* La2CN3Cl (Cmmm), S_Cl, on 1 of 4 sublattice sites: N12 (remark: doubtful) total magnetization of the cell 0.333 Bohr magnetons, maximum atom-resolved spin moment 0.063 Bohr magnetons
* Mg4Zn3O7 (R3), V_Zn[0], supercell size: 28 atoms: LAK total magnetization of the cell 2 Bohr magnetons, maximum atom-resolved spin moment 0.240 Bohr magnetons
* A-site-ordered perovskite YMn3Al4O12, Ge_Mn, on 1 of 6 sublattice sites: r²SCAN+rVV10 (remark: not the ground state) total magnetization of the cell 21 Bohr magnetons, maximum atom-resolved spin moment 4.490 Bohr magnetons
* Sr2CaO3 (Fddd), Na_Ca, on 1 of 4 sublattice sites: r2SCAN meta-GGA total magnetization of the cell 0.998 Bohr magnetons, maximum atom-resolved spin moment 0.111 Bohr magnetons
* InGa7Te3Se5 (P3m1), P_Se (site 3 of 5), on 1 of 15 sublattice sites: r²SCAN+D3(BJ) (remark: doubtful) total magnetization of the cell 0.125 Bohr magnetons, maximum atom-resolved spin moment 0.037 Bohr magnetons
* Mg2Cd3Te5 (Cm), Mn substituting for Cd (site 1 of 3), 1 in 9: r2SCAN meta-GGA total magnetization of the cell 5.001 Bohr magnetons, maximum atom-resolved spin moment 4.394 Bohr magnetons
* In7GaAsSb7 (P1), V_In[0] (site 5 of 7), supercell size: 48 atoms: AM05 (remark: doubtful: the moment doesn't fit the electron count, so bands are partly filled on this k-mesh) total magnetization of the cell 0.566 Bohr magnetons, maximum atom-resolved spin moment 0.096 Bohr magnetons
* Sr3Hf3HO8 (I4/mcm), middle pair: r2SCAN meta-GGA (remark: doubtful) total magnetization of the cell 0.188 Bohr magnetons, maximum atom-resolved spin moment 0.011 Bohr magnetons
* beta-TeI (C2/m), Sb_Te (5-fold site), on 1 of 12 sublattice sites: DFT-LDA total magnetization of the cell 1 Bohr magnetons, maximum atom-resolved spin moment 0.464 Bohr magnetons
* In2AlAs3 (P21), Fe substituting for Al, 1 in 4: r2SCAN meta-GGA total magnetization of the cell 5 Bohr magnetons, maximum atom-resolved spin moment 3.636 Bohr magnetons
* InGa3S4 (R3m), Sn substituting for Ga (site 1 of 3), 1 in 12: PBEsol+D3 (remark: doubtful: the moment doesn't fit the electron count, so bands are partly filled on this k-mesh) total magnetization of the cell 0.697 Bohr magnetons, maximum atom-resolved spin moment 0.142 Bohr magnetons
* HfS2 (I41/amd), P substituting for S, 1 in 16: optB88-vdW (remark: doubtful) total magnetization of the cell 0.220 Bohr magnetons, maximum atom-resolved spin moment 0.044 Bohr magnetons
* alpha-Ga2O3 (R-3c), W substituting for Ga, 1 in 16: r2SCAN meta-GGA total magnetization of the cell 2.926 Bohr magnetons
* PbFCl-type CeOCl (P4/nmm), Li_i[0], supercell size: 24 atoms: MS-PBEl total magnetization of the cell 9 Bohr magnetons, maximum atom-resolved spin moment 1.013 Bohr magnetons
* monoclinic ZrMo2O8 (C2/c), vanadium incorporated on the molybdenum sublattice, on 1 of 8 sublattice sites: r2SCAN meta-GGA total magnetization of the cell 1 Bohr magnetons, maximum atom-resolved spin moment 0.715 Bohr magnetons
* HfZr4Co5 (P4/mmm), Ti substituting for Zr (site 1 of 2), 1 in 16: r2SCAN meta-GGA (remark: doubtful) total magnetization of the cell 19.48 Bohr magnetons, maximum atom-resolved spin moment 1.478 Bohr magnetons